Calculated properties

Compound & Case & Method & Remark & Molecular adsorption energy (negative if bound) [eV] \\
\hline
non-crystalline SiO$_2$ with 4.1 surface OH groups per square nanometer & Hf(NO3)4 adsorbed on a full inhibitor layer of bis(dimethylamino)dimethylsilane (bound by SiMe2(NMe2)2 + H* → SiC4H12N* + C2H7N; 2.1 per nm²), less one molecule per cell,, 1.45 nm² of surface per supercell & r2SCAN+rVV10 & not checked against measurements; one patch of a glass that a learned potential made; the reference layer relaxed to a lower form; the slab has a lower form & -0.91 \\
bare Ru(0001) slab & bis(acetylacetonato)dicarbonylruthenium adsorbed, 1.57 nm² of surface per supercell & RPBE//r2SCAN+rVV10 & not checked against measurements; the adsorbed molecule has a nearly broken bond & 0.18 \\
non-crystalline HfO$_2$ with 6.7 surface OH groups per square nanometer & methoxo(methyl)bis(methylcyclopentadienyl)hafnium adsorbed on a full inhibitor layer of (dimethylamino)trimethylsilane (bound by SiMe3(NMe2) + H* → SiC3H9* + C2H7N; 2.5 per nm²), less one molecule per cell,, 1.19 nm² of surface per supercell & HSE06-D3(BJ)//r2SCAN+rVV10 & not checked against measurements; one patch of a glass that a learned potential made & -1.38 \\
bare W(110) slab & MoOCl4 adsorbed on a full inhibitor layer of butanal (bound by butanal → C4H7O* + ½ H2; 4.0 per nm²), less one molecule per cell,, 1.48 nm² of surface per supercell & optB88-vdW//r2SCAN+rVV10 & not checked against measurements & -3.56 \\
amorphous Al2O3 with 7.2 OH per nm² & bis(cyclopentadienyl)dimethylhafnium adsorbed, 1.11 nm² cell & r2SCAN+rVV10 & not checked against measurements; includes a surface proton's move; one patch of a glass that a learned potential made; the slab has a lower form & -1.02 \\
amorphous Si3N4 with 4.3 NH2 and 4.3 NH per nm² & tetrakis(dimethylamido)hafnium adsorbed on a full inhibitor layer of methanesulfonic acid (bound by MeSO3H + NH2* → CH3SO3* + NH3; 3.4 per nm²), less one molecule per cell,, 1.16 nm² cell & r2SCAN+rVV10 & not checked against measurements; one patch of a glass that a learned potential made; the slab has a lower form & -1.01 \\
bare TiN(100) surface & bis(ethylcyclopentadienyl)ruthenium adsorbed on a full inhibitor layer of ethanol (bound by EtOH → C2H5O* + ½ H2; 6.7 per nm²), 1.78 nm² of surface per supercell & optB88-vdW//r2SCAN+rVV10 & not checked against measurements & -0.82 \\